Computed values

HSE06 on r2SCAN geometries gives a Zn atom (bonded to 4 O; 2.83 Å from the defect) at interstitial H (charge +1; as a hydroxyl; nearest metals Zn at 2.4 Å, Zn at 2.5 Å, Zn at 2.6 Å, In at 2.7 Å and Zn at 2.8 Å) in amorphous In-Zn-O with In:Zn = 1:3 (remark: such values missed their lab check; a learned potential made the glass; includes a lasting rearrangement of the glass) a C_Q(⁶⁷Zn) of -24.1 MHz.